Compound	Functional	Remark	Result
Al adatom on free-standing 1L 1H-MoSe2 with a MoSe6 nanopore (one Mo and all six Se bonded to it absent)	rev-vdW-DF2 on r2SCAN+rVV10 geometries	the same calculation in r2SCAN+rVV10 missed its lab check; the empty opening is metastable	binding energy at the most stable site, relative to the free atom (positive = bound) 5.89 eV; most favourable site energy, adatom on the perfect sheet taken as zero -4.63 eV
isolated Ru atom on defective free-standing ML 1T-PtS2 (one V_S, upper S sublayer)	r2SCAN+rVV10	this method missed its lab check	binding energy at the most stable site, relative to the free atom (positive = bound) 4.96 eV; relative energy of the permeation transition state (reference: isolated atom) -2.64 eV; adsorption energy at the most stable site relative to bulk Ru, negative if more stable than the bulk 1.71 eV; energy change on moving one Ru atom from the bulk to the transition state for crossing the sheet 4.03 eV; most favourable site energy, adatom on the perfect sheet taken as zero -1.76 eV; energy difference between the penetration transition state and an adatom on the pristine sheet, positive if the transition state is higher 0.56 eV